{"formula": "CaMnSb2 (100) surface", "sg": "P4/nmm, tetragonal", "case": "film thickness 4.3 Å", "xc": "r2SCAN meta-GGA", "remark": "not the ground state", "magnetization M [Bohr magnetons per atom]": 1.0}
{"formula": "Pb3Sn2S5", "sg": "Immm", "case": "neutral Pb vacancy (site 2 of 2), 30-atom cell, from the pure elements", "xc": "HSE06 hybrid DFT", "remark": "doubtful: it includes the strain energy of another functional's geometry", "E_f [eV]": 1.2}
{"formula": "Ca2Au2AsSb", "sg": "P3m1", "case": "neutral Sb vacancy, 24-atom cell", "xc": "r2SCAN meta-GGA", "remark": "doubtful", "density of states within about 0.4 eV of the Fermi energy [states/eV per atom]": 0.114}
{"formula": "Rh2Y2Zn (100) surface", "sg": "C2/c, monoclinic", "case": "film thickness 19.1 Å", "xc": "HSE12s", "density of states within about 0.2 eV of the Fermi energy [states/eV per atom]": 0.456}
{"formula": "In3GaPAs3", "sg": "P3m1", "xc": "r2SCAN+D4", "theoretical direct band gap [eV]": 0.259}
{"formula": "LiO6Si2V pyroxene (001) surface", "case": "film thickness 9.9 Å", "xc": "HISS", "magnetization M [Bohr magnetons per atom]": 0.2}
{"formula": "CoGaLiTa", "sg": "F-43m, cubic", "xc": "r2SCAN meta-GGA", "a-axis length [Å]": 5.871, "crystal density [g/cm3]": 10.39, "mean nearest-neighbour (NN) spacing [Å]": 2.542, "shortest interatomic contact [Å]": 2.542}
{"formula": "Au2Cu2Sn (100) surface", "sg": "P4/mbm, tetragonal", "case": "film thickness 6.9 Å", "xc": "r2SCAN meta-GGA", "surface energy per unit area [J/m2]": 0.8}
{"formula": "SrZn3", "sg": "Pmmn", "case": "(100) surface, 10.7 Å film", "xc": "DFT-LDA", "theoretical energy gap [eV]": 0.0}
{"formula": "Au7Pd", "sg": "Fm-3m, cubic", "xc": "GGA-PBEsol", "formation energy from the elements [eV/atom]": 0.0}
{"formula": "CsI5Tl4", "sg": "Immm, orthorhombic", "xc": "PET-OMat-S (machine-learned potential)", "lowest Γ-point phonon frequency excluding acoustic modes (imaginary reported as negative) [cm^-1]": 13.89}
{"formula": "Al3Si2Y2 (100) surface", "sg": "C2/m, monoclinic", "case": "film thickness 5.0 Å", "xc": "HSE06 hybrid DFT", "remark": "doubtful", "density of states within about 0.2 eV of the Fermi energy [states/eV per atom]": 0.353}